PbLaAuSeTe₂ (space group Cmcm), keeping the PbLaAgSeTe₂ lattice
functional: hybrid DFT (HSE06)
calculated band gap: 1.2 eV